Experiment gives ScN (Fm-3m) a Debye temperature of 721 K. r2SCAN meta-GGA gives rock-salt ScN in Fm-3m a longitudinal sound speed in the polycrystalline material of 10.13 km/s, a speed of sound (shear waves, polycrystal) of 6.281 km/s and a θ_D from the mean sound velocity of 914.3 K.